DFT results

ordered Sr₀.₅Ba₀.₅O₂ [C2, monoclinic], cell parameters taken from SrCaO₄; r2SCAN meta-GGA; Ba-site bond length averaged over the 8 nearest neighbours: 2.633 Å